DFT results

## gaseous TaS, name: tantalum monosulfide
PBE0-D3(BJ)//ωB97X-D3(BJ) results
remark: a ground state's spin is unsure
electronic energy of the quartet relative to the doublet: -0.03 eV

## gaseous Rh(thd)⁻, doublet, anion of: (2,2,6,6-tetramethyl-3,5-heptanedionato)rhodium
ωB97M-V//ωB97X-D3(BJ) results
remark: a ground state's spin is unsure; spin-contaminated
electronic energy of the quartet relative to the doublet: 0.08 eV

## gaseous MoOCl(NMe2)⁻, doublet, anion of: chloro(dimethylamido)oxomolybdenum
B2GP-PLYP-D3(BJ)//ωB97X-D3(BJ) results
electronic energy of the quartet relative to the doublet: 0.31 eV

## gaseous Rh(OAc)⁺, doublet, cation of: (acetato)rhodium
r2SCAN-D4//ωB97X-D3(BJ) results
electronic energy of the quartet relative to the doublet: 0.31 eV

## gaseous HfCpH⁻, doublet, anion of: (cyclopentadienyl)hydridohafnium
B2GP-PLYP-D3(BJ)//ωB97X-D3(BJ) results
remark: spin-contaminated
electronic energy of the quartet relative to the doublet: 0.32 eV

## gaseous Mo(C4H6)(CO)⁺, doublet, cation of: (butadiene)(carbonyl)molybdenum
ωB97M-V//ωB97X-D3(BJ) results
remark: a ground state's spin is unsure
electronic energy of the quartet relative to the doublet: 0.07 eV

## gaseous TaFCl2⁻, doublet, anion of: dichlorofluorotantalum
ωB97M-V//ωB97X-D3(BJ) results
electronic energy of the quartet relative to the doublet: 0.25 eV

## gaseous IrCp(NH3)⁻, doublet, rearranged, anion of: ammine(cyclopentadienyl)iridium
PBE0-D3(BJ)//ωB97X-D3(BJ) results
electronic energy of the quartet relative to the doublet: 0.41 eV

## gaseous Ti(OMe)2⁻, doublet, anion of: dimethoxotitanium
B2GP-PLYP-D3(BJ)//ωB97X-D3(BJ) results
remark: spin-contaminated
electronic energy of the quartet relative to the doublet: 0.69 eV

## gaseous Fe(CO)3(NCMe)⁻, doublet, anion of: (acetonitrile)tricarbonyliron
B2GP-PLYP-D3(BJ)//ωB97X-D3(BJ) results
remark: spin-contaminated
electronic energy of the quartet relative to the doublet: 0.80 eV

## gaseous HfCpMe⁻, doublet, anion of: (cyclopentadienyl)(methyl)hafnium
ωB97M-V//ωB97X-D3(BJ) results
electronic energy of the quartet relative to the doublet: 0.59 eV

## gaseous MoCl2(PMe3)2⁻, doublet, anion of: dichlorobis(trimethylphosphine)molybdenum
B2GP-PLYP-D3(BJ)//ωB97X-D3(BJ) results
remark: a ground state's spin is unsure
electronic energy of the quartet relative to the doublet: 0.23 eV

## gaseous Mo(CO)2(N2)⁻, doublet, anion of: dicarbonyl(dinitrogen)molybdenum
PBE0-D3(BJ)//ωB97X-D3(BJ) results
electronic energy of the quartet relative to the doublet: 0.40 eV

## gaseous Cr(CO)5⁺, doublet, cation of: pentacarbonylchromium
r2SCAN-D4//ωB97X-D3(BJ) results
remark: a ground state's spin is unsure
electronic energy of the quartet relative to the doublet: 0.26 eV

## gaseous RhF2(OH)⁺, doublet, cation of: difluoro(hydroxo)rhodium
B2GP-PLYP-D3(BJ)//ωB97X-D3(BJ) results
remark: a ground state's spin is unsure
electronic energy of the quartet relative to the doublet: 0.66 eV

## gaseous Co(CO), name: carbonylcobalt
ωB97M-V//ωB97X-D3(BJ) results
remark: spin-contaminated
electronic energy of the quartet relative to the doublet: 0.33 eV